Computed values

[PBEsol] Li2MgTa2O7 [I4/mmm]: ρ = 6.144 g/cc, ⟨dNN⟩ = 2.018 Å, cell length a = 3.904 Å, c = 18.16 Å, avg. NN distance at the Mg site (12 neighbors) = 2.671 Å
[PET-OMat-S (machine-learned potential)] CdHgZnSe3 [C2221]: B0 = 47 GPa
[vdW-DF-C09] TiNF [F-43m]: V/N = 9.7 Å³ per atom
[PBE+D3(BJ)] TaMoS2Se2 [P3m1]: V/N = 19.2 Å³ per atom
[PBE] PtPdSi2 [Pmc21], -3% (001) biaxial strain (remark: doubtful: the k-mesh, or the interpolation on it, may be too coarse): density of states within about 0.2 eV of the Fermi energy = 0.259 states/eV per atom
[LDA] ordered Hf0.5Zr0.5SiO4 [P2] (remark: doubtful: it includes the strain energy of another functional's geometry): formation energy = -3.31 eV/atom
[GW (G0W0 from PBEsol)] Ga2AlP3 [I-4m2], ε_biax = -2.4% in the (001) plane, all other strains zero: theoretical bandgap = 2.12 eV
[PBE] RhAl [P3m1]: density of states within about 0.2 eV of the Fermi energy = 0.704 states/eV per atom, Fermi-surface average of vF = 4.599 10⁵ m/s
[r²SCAN] ThGa2 [P6/mmm]: wavenumber of the lowest-lying optical phonon at the Brillouin zone centre (negative if imaginary) = 29.71 cm-1
[PBEsol] ScLaBiFeO6 [R3], +1.6% (0001) biaxial strain: V/N = 13.0 Å³ per atom
[r²SCAN] Zn3SSe2 [Cmc21], -3% (100) biaxial strain: V/N = 20.9 Å³ per atom
[PBE] Nb2AsP [Cm]: density of states within about 0.4 eV of the Fermi energy = 0.299 states/eV per atom
[PBEsol] Ta3Ru2 [P4/mmm]: V/N = 15.9 Å³ per atom
[MACE-MPA-0 (machine-learned potential)] Mn2AuIn [P4/mmm], +1% (110) biaxial strain: elastic strain energy = 1.741 meV per atom, avg. in-plane stress (+ = tension) = 1.577 GPa
[GW (G0W0 from PBE)] Na2BiSbO6 [R3], +1% (0001) biaxial strain: theoretical bandgap = 3.06 eV
[PET-OMat-S (machine-learned potential)] 2H-GaSb: V/N = 30.0 Å³ per atom